Calculated properties

Ni₃Ga₂SbO₈ (R3̄m, #166) was studied in r2SCAN, where its elastic shear modulus equals 72 GPa and its Young modulus equals 191 GPa.
Be₂PoTe (I4̄2d, #122) was studied in HSE06, where its calculated minimum direct energy gap equals 2.37 eV.
Within r²SCAN, from the optical spectrum, BaAg9 (Cmmm) is found to have a Drude plasma frequency of 5.26 eV.
Within r2SCAN, BeSb₂ (P4₁2₁2, #92) is found to have a net magnetic moment μ of 0.00 μB per atom.